crystal & space group & system & method & remark & result & measured \\
\hline
TiNi2Si & Fm-3m & - & HSE06 hybrid DFT & - & bulk modulus B 208 GPa & - \\
Y3Lu3WO12 & R3 & - & HSE06 hybrid DFT & - & computed electronic band gap 4.45 eV & - \\
intermetallic AgLaSn & P6$_{3}$/mmc, no. 194 & - & OFR2 & - & DOS within ~0.2 eV of E$_{F}$ 0.248 states/eV per atom & - \\
GaAlBaPo$_{4}$ & I222, no. 23 & - & GGA-PBEsol & - & V/N 36.1 A^3/atom & - \\
intermetallic MgAgAl$_{4}$ & C2/m, no. 12 & (001) plane strained biaxially by +2.4%, remaining dimensions unchanged & r2SCAN meta-GGA & - & lowest Γ-point phonon frequency excluding acoustic modes (imaginary reported as negative) 69.82 cm^-1 & - \\
ordered Mg$_{0.25}$Hg$_{0.25}$Zn$_{0.5}$Se & P3m1, no. 156 & - & GGA-PBEsol & - & computed smallest direct gap 0.342 eV & - \\
indium sulfide In$_{2}$S & R-3m, no. 166 & - & DFT-LDA & - & DOS within ~0.2 eV of E$_{F}$ 0.330 states/eV per atom & - \\
VCu$_{3}$O$_{3}$Te & R3m, no. 160 & - & TPSSh & - & computed smallest direct gap 2.429 eV & - \\
cubic perovskite FeSrO$_{3}$ & - & under biaxial strain of +1.5% in the (110) plane & r2SCAN meta-GGA & - & DOS within ~0.2 eV of E$_{F}$ 0.150 states/eV per atom; spin polarization P close to the Fermi level 28.20 %; largest local spin magnetic moment μ$_{spin}$ 3.336 Bohr magnetons; strain energy E$_{s}$ 5.107 meV per atom; mean biaxial stress (tension positive) 4.828 GPa & unstrained FeSrO3 (cubic perovskite, Pm-3m): ordered moment 2.7 μB (for Fe, spiral order, near-stoichiometric oxygen) \\
intermetallic WCo$_{3}$Al$_{2}$ & P4/mmm, no. 123 & under biaxial strain of -0.75% in the (001) plane & EAM (force field) & doubtful: it relaxed to a cell whose proportions differ from the given one's by over 8% & lowest Γ-point phonon frequency excluding acoustic modes (imaginary reported as negative) 84.34 cm^-1 & - \\
ScBN$_{2}$ & R3m, no. 160 & - & r2SCAN meta-GGA & - & formation energy -0.86 eV atom⁻¹ & - \\
lithium mercury bromide Li$_{2}$HgBr$_{4}$ & I-42m, no. 121 & at 0.5 gigapascals & r2SCAN meta-GGA & - & a-axis length 5.843 Å; c-axis lattice parameter 11.57 Å; volumetric mass density 4.489 g/cm³; mean nearest-neighbor separation 2.531 Å; shortest Li–neighbor distance in the first coordination shell 2.511 Å; first-shell Li bond distance (max.) 2.511 Å & - \\
NbPt2 & Immm & +1.6% biaxial strain in the (001) plane & GGA-PBEsol & - & DOS within ~0.2 eV of E$_{F}$ 0.579 states/eV per atom; mean Fermi velocity ⟨v$_{F}$⟩ 5.925 10⁵ m/s; strain energy E$_{s}$ 12.49 meV per atom; mean biaxial stress (tension positive) 7.741 GPa & - \\
W2P3 & P63/mmc & - & DFT-LDA & - & formation energy -0.23 eV atom⁻¹ & - \\
intermetallic Ta$_{3}$Pd$_{2}$ & I4/mmm, no. 139 & under biaxial strain of +1% in the (001) plane & r2SCAN meta-GGA & - & a-axis length 3.318 Å; c-axis lattice parameter 15.29 Å; volumetric mass density 14.91 g/cm³; mean nearest-neighbor separation 2.754 Å; shortest Ta–neighbor distance in the first coordination shell 2.726 Å; first-shell Ta bond distance (max.) 3.318 Å & - \\
BiSb3O8 & C2 & - & PBEsol+D3 & doubtful: it includes the strain energy of another functional's geometry & ΔE$_{mix}$ vs. C2/c BiO$_{2}$ and C2/c SbO$_{2}$ -105.0 meV per atom & - \\